Calculated properties

1. Y3Fe2Ga3O12 garnet: r2SCAN bulk modulus B0 171 GPa
2. L12 LuPd3: r2SCAN magnetic moment 0.0 μ_B/atom
3. tetragonal CsNaCdS2 (001) (space group I-4m2, tetragonal): r2SCAN IP 3.3 eV
4. α-AgSbS2 (space group C2/c, monoclinic): r2SCAN+rVV10 energy of the next band above the CBM at the same k-point, relative to the CBM 0.22 eV, smallest separation ΔE_min to the next band for near-edge hole states 0.10 eV, smallest principal effective mass of holes 0.92 m_e, highest hole effective mass in any crystal direction 1.72 m_e, abs(Ev↑ − Ev↓) 0.00 eV, splitting between the top two valence bands at the VBM 0.30 eV
5. triclinic Na7Sr8Mn8PdH48 (space group P1, triclinic): r2SCAN largest atomic magnetic moment 2.16 μB
6. DyBiSe3 (space group R3m): r2SCAN+rVV10 hydrogenic donor binding energy 10.5 meV, donor Bohr radius 28.7 Å, effective static dielectric constant seen by a point charge 24.7
7. tetragonal Sc2OsPb (001) (space group P4/mmm, tetragonal): the study of adsorption in HSE06+D4 (starting from r2SCAN's structures) HSE06-D4 Ead of O -2.43 eV
8. dhcp La (space group P63/mmc), no spin: r2SCAN+rVV10 enthalpy of formation 0.0 eV/atom
9. Ni7PdSi8 (space group P-1): r2SCAN magnetic moment 0.0 μ_B/atom
10. orthorhombic Ba2Ge3 (space group Cmcm, orthorhombic): r2SCAN volume per atom 30 Å³/atom
11. monoclinic Sc4Te4Se (space group C2/m, monoclinic): r2SCAN calculated energy gap 0.0 eV
12. zinc-blende CdTe (space group F-43m, cubic): r2SCAN+rVV10 volumetric mass density 5.75 g/cm³, atomization energy per atom 2.43 eV/atom [expt.: density = 5.86 g/cm³ (cubic), cohesive energy = 2.08 eV per atom (zincblende)]
13. zircon-type LuVO4: r2SCAN direction-averaged CLTE at 300 K (full QHA with r2SCAN) 3.9 ×10⁻⁶ K⁻¹, r²SCAN fraction of the positive part of CTE(300 K) compensated by modes with γi < 0 24 %, minimum eigenvalue of the thermal expansion tensor at T = 300 K calculated with r2SCAN 1.2 ×10⁻⁶ K⁻¹, largest principal thermal expansion coefficient at 300 K calculated with r2SCAN 9.0 ×10⁻⁶ K⁻¹ [expt.: linear thermal expansion coefficient = 6.34 10⁻⁶/K (zircon, 298 to 1273 K, average over axes, high-temperature XRD)]
14. tetragonal Co9Ge4B2 (space group I-42m, tetragonal), double counting: fixed, kelvin: 600: r2SCAN+DMFT at 600 K with a fixed double counting magnetic-ion share of the DMFT DOS at the gap edge where that share is smaller (0 if gapless or if a wide band sets the gap) 0.00 %
15. tetragonal Nd2Ni2In (301) (space group P4/mbm, tetragonal), NSP calculation: r2SCAN work function φ 3.1 eV
16. hexagonal La2Pd6P3 (21-30) (space group P-62m, hexagonal): r2SCAN surface energy γ 1.1 J/m^2
17. monoclinic SnGe2O6 (space group C2/c, monoclinic), gap: HSE06: the Bethe-Salpeter equation (on r2SCAN's bands, from HSE06's gap) E_opt (lowest bright exciton, band gap from HSE06) 4.00 eV
18. orthorhombic ordered GeSe0.5S0.5 (010) (space group Pmc2_1, orthorhombic): r2SCAN+D4 surface energy γ 0.3 J/m^2
19. orthorhombic Mn5GeSi2 (space group Amm2, orthorhombic): r2SCAN+rVV10 magnetic moment 1.8 μ_B/atom
20. tetragonal Cu2BeSnTe4 (space group I-42m, tetragonal): r2SCAN enthalpy of formation -0.2 eV/atom
21. tetragonal WBe12 (101) (space group I4/mmm, tetragonal): r2SCAN surface energy γ 2.4 J/m^2
22. Sr3In4O9 (space group R32), (01-12) surface: r2SCAN surface energy γ 0.9 J/m^2
23. L12 ScIr3 (space group Pm-3m): r2SCAN volume per atom 15 Å³/atom
24. trigonal Sr2RhC2 (space group P-3m1, trigonal): r2SCAN volume per atom 21 Å³/atom